First-principles data

LuOH (R$\bar{3}$m) by r²SCAN → hole effective mass m$_h$* harmonically averaged over directions 0.826 mₑ